According to PBEsol, Sr$_4$CaCdP$_2$Bi$_2$ in P4/mmm, tetragonal has an enthalpy of formation of -0.8 eV per atom. At the r2SCAN level, Mg2Zn3O5 in Imm2 shows an enthalpy of formation of -2.2 eV per atom. According to PBEsol, Ba$_2$LaFeO$_6$ (barium lanthanum iron oxide) in Fm$\bar{3}$m, cubic (remark: not the ground state) has an enthalpy of formation of -2.5 eV per atom. According to vdW-DF-cx, CrInSe$_3$ (chromium indium selenide) in Cmc2$_1$, orthorhombic (remark: doubtful: it includes the strain energy of another functional's geometry) has an enthalpy of formation of -0.5 eV per atom. At the r²SCAN+D3(BJ) level, NbFeSe$_2$ (niobium iron selenide) in P2$_1$/c, monoclinic shows an enthalpy of formation of -0.6 eV per atom. At the HSE06 level, Li$_3$TaO$_4$ (lithium tantalum oxide) in Pmn2$_1$, orthorhombic shows an enthalpy of formation of -2.6 eV per atom. At the MACE-MPA-0 (machine-learned potential) level, Pb2SO5 in C2/m shows an enthalpy of formation of -1.6 eV per atom. In the lab, Pb2SO5 (C2/m) shows a formation enthalpy of -1182 kJ/mol (298 K). At the LDA level, MgPb$_2$Sn$_2$S$_5$ (magnesium lead tin sulfide) in R3m, rhombohedral (remark: doubtful: it includes the strain energy of another functional's geometry) shows an enthalpy of formation of -0.8 eV per atom. At the GAM level, La2Ni2AsP in P-6m2 (remark: doubtful: it includes the strain energy of another functional's geometry) shows an enthalpy of formation of -0.7 eV per atom. At the r2SCAN level, BeCdSn$_2$As$_4$ (beryllium cadmium tin arsenide) in I$\bar{4}$, tetragonal shows an enthalpy of formation of -0.2 eV per atom. At the PET-OMAD-S (machine-learned potential) level, Si$_7$C$_5$Ge$_2$ in I$\bar{4}$m2, tetragonal shows an enthalpy of formation of 0.1 eV per atom. At the PBEsol level, intermetallic Yb$_2$Ni$_4$SnPb in P4/mmm, tetragonal shows an enthalpy of formation of -0.1 eV per atom. At the r2SCAN level, Sc3BiTe2 in I4/mmm shows an enthalpy of formation of -1.2 eV per atom. At the r²SCAN+D3(BJ)+SOC level, intermetallic Hf$_5$Nb$_3$In$_4$ in Cm, monoclinic (remark: doubtful: it includes the strain energy of another functional's geometry) shows an enthalpy of formation of -0.2 eV per atom. According to PBEsol, MgCd2ZnS3Te in Pm has an enthalpy of formation of -0.8 eV per atom. At the r²SCAN+rVV10 level, InCrO$_3$ (indium chromium oxide) in R$\bar{3}$, rhombohedral (remark: doubtful: it includes the strain energy of another functional's geometry) shows an enthalpy of formation of -2.2 eV per atom. According to MACE-MPA-0 (machine-learned potential), Sc$_2$Te$_3$ (scandium telluride) in R$\bar{3}$, rhombohedral has an enthalpy of formation of -1.3 eV per atom. At the r2SCAN level, intermetallic Ba$_2$Sr$_3$Ca$_4$ in C2/m, monoclinic shows an enthalpy of formation of 0.0 eV per atom. According to HSE06, Ti4Co3Ni in Amm2 (remark: doubtful: it includes the strain energy of another functional's geometry) has an enthalpy of formation of -0.2 eV per atom. At the SevenNet-l3i5 (machine-learned potential) level, Ga$_2$Al$_6$P$_6$BiSb in Cm, monoclinic shows an enthalpy of formation of -0.4 eV per atom. According to r²SCAN+D3(BJ), a free-standing 2D crystal of MgBi$_2$F$_{12}$ (magnesium bismuth fluoride) in P$\bar{1}$, triclinic (1 layer thick) has an enthalpy of formation of -2.3 eV per atom. At the r2SCAN level, InGa$_4$P$_5$ (indium gallium phosphide) in R3m, rhombohedral shows an enthalpy of formation of -0.5 eV per atom. According to PBEsol, Sc$_3$AlGe$_2$Se$_2$ in I4/mmm, tetragonal has an enthalpy of formation of -1.0 eV per atom. According to r2SCAN, V$_2$Fe$_3$S$_4$ (vanadium iron sulfide) in Cm, monoclinic (remark: doubtful: it includes the strain energy of another functional's geometry) has an enthalpy of formation of -0.5 eV per atom. At the PBEsol level, BaTiF$_6$ (barium titanium fluoride) in R$\bar{3}$m, rhombohedral shows an enthalpy of formation of -3.7 eV per atom. According to r2SCAN, La10Co2InSn in I4/mmm has an enthalpy of formation of -0.2 eV per atom. At the PBEsol level, MoWGe$_2$Si$_2$ in Amm2, orthorhombic shows an enthalpy of formation of -0.3 eV per atom. At the PBEsol level, PtBiSb (platinum bismuth antimonide) in P2$_1$3, cubic shows an enthalpy of formation of -0.4 eV per atom. At the r2SCAN level, Zr$_3$NbS$_8$ (zirconium niobium sulfide) in R$\bar{3}$m, rhombohedral (remark: doubtful: it includes the strain energy of another functional's geometry) shows an enthalpy of formation of -1.6 eV per atom. At the HSE06 level, SrCaYAgSe$_4$ in P2/m, monoclinic shows an enthalpy of formation of -1.8 eV per atom. At the HSE06 level, MoWPt$_4$Si$_6$ (molybdenum tungsten platinum silicide) in Pm, monoclinic (remark: doubtful: it includes the strain energy of another functional's geometry) shows an enthalpy of formation of -0.7 eV per atom. At the MACE-MPA-0 (machine-learned potential) level, NaLi3Ru4O8 in C2/m shows an enthalpy of formation of -1.2 eV per atom.